Calculated properties

Calculations on the band of the symmetric Ir-O stretch of O bonded to C and Ir (mixed with the C-C stretch of CH3 bonded to C; one mode per cell) at the reacting site after the step Si-H* + Ir(acac)3 → Si-Ir(acac)2* + Hacac on Si(100)-(2×1) with the dangling bond of each dimer atom saturated by H (1.2 nm² per periodic cell) with rev-vdW-DF2 (remark: not checked against measurements; the product may have lower forms) yield an infrared intensity (per cell, field normal to the surface) of 0.0 km/mol.

With r2SCAN meta-GGA, we obtain for a Ga atom (bonded to 4 O at 1.82 to 1.87 Å) (the higher in coupling of 2 such) in amorphous Ga2O3 (defect-free, quenched sample 5) (remark: such values missed their lab check; a learned potential made the glass) a quadrupole coupling C_Q of ⁷¹Ga of 26.0 MHz and a field-gradient asymmetry η of 0.30.

With PBE0-D3(BJ)/SMD//B3LYP-D4 with 12 explicit outer waters, we obtain for the reaction [Fe(H₂O)₆]³⁺ + C₆H₁₅NO₃ ⇌ [Fe(C₆H₁₅NO₃)(H₂O)₅]³⁺ + H₂O in aqueous solution (ligand, in any protonation state: triethanolamine) (remark: the same calculation in ωB97M-V/SMD missed its lab check; the method's mean absolute error on like measurements is 3.3 log units) a log10 of the binding constant at 25 °C of 8.0.

With r2SCAN meta-GGA, we obtain for P substituting for Ti in amorphous Ti₃₈B₂₅N₃₇ (mean across local environments, one per site) (remark: not checked against measurements; a learned potential made the glass; only 1 site gave a value; sites were chosen for an easy hop of the host's atom) a binding energy to a neighbouring Ti vacancy (positive if they attract) of 0.92 eV and an activation energy of the vacancy hop relative to Ti's own (barrier difference less binding) of -0.16 eV.